{"compound": "Zn4In8Se15S", "space_group": "P3m1", "method": "r2SCAN", "net moment [μB/atom]": 0.00}